DFT results

formula	space group	case	method	average transverse strain [%]
tetragonal La2Pt2CuAuZn4	P-4m2, no. 115	+0.75% uniaxial strain along [110]	DFT (r2SCAN)	-0.368
trigonal Al5InP2As4	P3m1, no. 156	+2% uniaxial strain along [1-100]	hybrid DFT (HSE06)	-0.487